Simulation summary

TASK on r2SCAN geometries gives MgZnO$_2$ (Pmc2₁) with 6.25% In substitution for Mg (1.3×10²¹ cm⁻³) (ordered alloy, periodic array of neutral dopants, at the undoped r2SCAN lattice, no spin-orbit coupling) (remark: the same calculation in HSE06 missed its lab check) a rise of the absorption edge (undoped host with as many electrons in rigid bands) of 1.032 eV, an optical effective mass (undoped host with as many electrons in rigid bands) of 0.515 m_e and a unscreened plasma energy (undoped host with as many electrons in rigid bands) of 1.88 eV.
LAK on r2SCAN geometries gives wurtzite-structure CdS (P6₃mc) with an I concentration of 1.2×10²¹ cm⁻³, i.e. 6.25% of the S replaced (periodic array of neutral dopants, at the undoped r2SCAN+rVV10 lattice, no spin-orbit coupling) (remark: the same calculation in HSE06 missed its lab check) a calculated change in the band gap on doping (between the host-like band edges) of -0.009 eV.
HSE06 ΔSCF on r2SCAN+rVV10 geometries predicts that a Ru atom (in O2Ru; bonded to 2 O, and to 3 Si of the surface) of reacted RuO4 (split into ORu (on Si) and 3 × O (on Si)) on (2×1)-reconstructed Si(100) surface with one Si–NH$_2$ and one Si–H per dimer, all Si–NH$_2$ on the same side of the row (coverage 0.85 per nm²) (remark: its lab check passed, but had no case like this; its calibration, in a metal, may not carry over; other products may be lower; less sure, as electrons probably drifted into a level that the hole pulls down; less sure for a transition metal in a compound) has a core-level Ru 3d5/2 binding energy (from the vacuum level of the adsorbate-free surface, calibrated to one measured line) of 283.70 eV.
HSE06 on r2SCAN geometries gives In_Cd at the Cd core of the 30° Shockley partial dislocation in cadmium telluride CdTe in F$\bar{4}$3m, no. 216 (Burgers vector 1/6⟨112⟩, line along ⟨110⟩, glide plane (111), core structure: glide set, unreconstructed, one defect per 18.5 Å of line) (remark: the same calculation in r2SCAN missed its lab check in Si; includes the potential of a charged line, which depends on the cell) a binding energy to the dislocation (positive if they attract, Fermi level 0.38 eV above the valence band) of -0.18 eV and a binding energy to the dislocation (positive if they attract, Fermi level 1.46 eV above the valence band) of 1.12 eV.
r2SCAN ΔSCF on HSE06 geometries predicts that an O atom (bonded to 1 H at 0.98 Å, 1 Ga at 1.87 Å, 1 Zn at 2.22 Å and 1 In at 2.30 Å; bonded to the added H; 2.3 Å into the amorphous InGaZn4O7 from the interface) at a Zn vacancy with added H (charge +2; spin moment 1 μB; 2.5 Å into the amorphous InGaZn4O7 from the interface) in a stack of non-crystalline HfO$_2$ layer over a non-crystalline InGaZn$_4$O$_7$ underlayer (remark: atoms' shifts narrowly missed their lab check; one small model of the interface; the mean of any spin-split line; includes a wider rearrangement of the stack; atoms move off their sites; the passivant doesn't stay bonded at the defect) has a core-level O 1s binding-energy shift (relative to the same atom without the defect) of 1.70 eV.
LAK on r2SCAN geometries gives an O atom (bonded to 1 In, 1 Ga and 1 Zn; 3.50 Å from the defect) at an O vacancy holding two H (charge +2; as one H on metal and a hydroxyl; the missing O was bonded to 2 In and 2 Zn; nearest metals Zn at 1.9 Å, In at 2.2 Å, In at 2.5 Å, Zn at 2.6 Å and Ga at 3.3 Å) in amorphous 1:1:2 indium-gallium-zinc oxide (remark: such values missed their lab check; a learned potential made the glass) a quadrupole coupling C_Q of ¹⁷O of 4.88 MHz.
rev-vdW-DF2 predicts that CH$_3$OH on Cp-precovered Ir(211) (1.6 Cp/nm²) (1.82 nm² cell) has a net Bader charge on the adsorbate of 0.05 e, a work function change on adsorption of -0.19 eV and a highest harmonic wavenumber of the adsorbate of 3296 cm-1.
r2SCAN on HSE06 geometries predicts that interstitial Mo in wurtzite GaN in P63mc (charge +3, spin 3/2, about Cs symmetry, nucleus: Ga with 4 N at 1.82 to 2.21 Å, 1 Mo at 2.48 Å and 1 Ga at 2.62 Å, 2.48 Å from the atom with the most spin) (remark: the isotropic part lacks core polarization; in a test radical the isotropic part was over 25% off the all-electron value) has an isotropic ⁶⁹Ga hyperfine coupling a of -18.1 MHz and an axial ⁶⁹Ga hyperfine coupling b (A∥ = a + 2b) of 4.83 MHz.